With harmonic transition-state theory on r2SCAN+rVV10//rev-vdW-DF2, we obtain for the loss of one H atom from adsorbed HCOOH to the Ru(0001) surface, leaving COOH* and H*, at a CH$_2$CHCHCH$_2$ precoverage of 2.0 per nm² (1.02 nm² surface supercell) (remark: the same calculation in rev-vdW-DF2 missed its lab check on clean surfaces' barriers; any barrier to entering the layer is left out) a log10 of the reactive sticking coefficient at 300 °C, neglecting site blocking by the layer of 0.0.

With harmonic transition-state theory on rev-vdW-DF2, we obtain for the reaction Rh(C2H4)2(acac)* → Rh(C2H4)2* + acac* on Rh(111) precovered with 5.7 NH per nm² (1.57 nm² cell, acac: acetylacetonate) (remark: this method missed its lab check on clean surfaces' barriers; the barrier may be far too high, as the path may not begin at the reactant's lowest pose; any barrier to entering the layer is left out; may be too fast, as any rise to the separated fragments isn't counted) a log10 of the reactive sticking coefficient at 300 °C, neglecting site blocking by the layer of -5.1.

Calculations on MoO$_2$(acac)2* → MoO(acac)2* + O* on Mo(110), B precoverage 24.0 nm⁻² (1.75 nm² cell, acac: acetylacetonate) with harmonic transition-state theory on rev-vdW-DF2 (remark: this method missed its lab check on clean surfaces' barriers; the barrier may be too high, as the path starts above the reactants' lowest state; the search may have missed a lower arrangement of the layer; may be too fast, as any rise to the separated fragments isn't counted) yield a log10 of the probability of reaction per surface impingement from the gas at 300 °C of 0.0.

Calculations on HCOOH* dissociation into HCO* and OH* on Ir(111) with 2.9 preadsorbed CH$_2$CHCH$_2$ per nm² (1.03 nm² surface supercell) with harmonic transition-state theory on RPBE//rev-vdW-DF2 (remark: any barrier to entering the layer is left out) yield a log10 of the reactive sticking coefficient at 300 °C, neglecting site blocking by the layer of -15.0.